Simulation summary

Within CCSD(T)//ωB97X-D3(BJ), the gas-phase dissociation Ru(C4H6) → Ru + 1,3-C4H6 (ligand: butadiene) (remark: not checked against measurements; some of this molecule's thresholds have a large triples correction; an atom's spin-orbit lowering may be too small) is found to have a bond dissociation energy at 0 K of 2.47 eV.
the gas-phase dissociation W(O)Me → WMe + O was studied in CCSD(T)//ωB97X-D3(BJ) (remark: not checked against measurements), where its bond dissociation energy at 0 K equals 7.34 eV.